Simulation summary

| Crystal | System | Theory | Remark | Formation energy (charge +2) [eV] |
|---|---|---|---|---|
| an O vacancy near the interface of amorphous Al2O3 on amorphous InGaZn4O7 | 3.9 Å into the amorphous Al2O3 from interface 2, at a site bonded to 4 Al, Fermi level at the VBM of amorphous InGaZn4O7, against O2 molecules | HISS | one site in one model; a nearby site is lower; a lower state of another sort isn't counted; a lower structure may be missing; not checked against measurements | -2.30 |